Simulation summary

rock-salt potassium bromide by GGA-PBEsol => static ε$_{r}$ 5.3 [expt.: static permittivity = 4.78 (bulk)]
Zn$_{4}$SeTe$_{3}$ in R3m, #160 by GGA-PBEsol (remark: doubtful) => static ε$_{r}$ 11.8
calcium bromide chloride (CaBrCl) in Cmmm, #65, 1 + 1 superlattice by GGA-PBEsol => static ε$_{r}$ 7.4
Sn$_{2}$Sb$_{2}$O$_{4}$ICl in Amm2, #38 by GGA-PBEsol (remark: doubtful: it relaxed to a cell whose proportions differ from the given one's by over 8%) => static ε$_{r}$ 58.8
K$_{2}$BrCl in P4/mmm, #123, 1 + 1 superlattice by AM05 => static ε$_{r}$ 6.4